Computed values

DFT (LDA) predicts that Mo4Cr3 (space group I4/mmm) has a density of states within about 0.2 eV of the Fermi level of 0.728 states/eV per atom.